single Co adatom on a (1×1) Co monolayer on Cu(100) | transition-state theory on PBEsol (remark: not checked against measurements; the added element's arrangement is assumed; the prefactor is assumed, and may be tenfold off) | rate constant kex(25 °C) per path for exchange with a surface atom 28000 s⁻¹ | rate constant kex(100 °C) per path for exchange with a surface atom 1.2e+06 s⁻¹ | rate constant kex(250 °C) per path for exchange with a surface atom 8.3e+07 s⁻¹ | rate constant kex(400 °C) per path for exchange with a surface atom 8.8e+08 s⁻¹